Q: What does PBEsol give for CaCdBiF in P4/nmm (remark: without LO-TO splitting)?
A: The top zone-centre optical mode is 217 cm^-1.